DFT results

Q: What does HSE06 give for a defect pair of a Cu dopant on a Zn site and a Na dopant on a Zn site in zinc(II) oxide (charge 0, spin 1, about Cs symmetry, nucleus: Zn with 4 O at 1.95 to 2.03 Å, 3.22 Å from the atom with the most spin, mean of 2 alike)?
A: The CQ(⁶⁷Zn) is 13.2 MHz, the EFG asymmetry parameter η is 0.05, the Voronoi spin population of the atom is 0.004 electrons, the atomic s spin population ρs (PAW sphere) is -0.001 electrons and the d-orbital spin population in the atom's PAW sphere is 0.005 electrons.

Q: What does HSE06 give for a defect pair of a Ca dopant on an Al site and a Zn dopant on an Al site in aluminium nitride (charge -1, spin 1/2, about Cs symmetry, nucleus: Zn with 4 N at 1.99 to 2.03 Å, part of the defect, 2.03 Å from the atom with the most spin)?
A: The CQ(⁶⁷Zn) is 16.8 MHz, the EFG asymmetry parameter η is 0.30, the Voronoi spin population of the atom is 0.013 electrons, the atomic s spin population ρs (PAW sphere) is -0.005 electrons, the p-projected spin magnetization within the atom's PAW sphere is -0.004 electrons and the d-orbital spin population in the atom's PAW sphere is 0.024 electrons.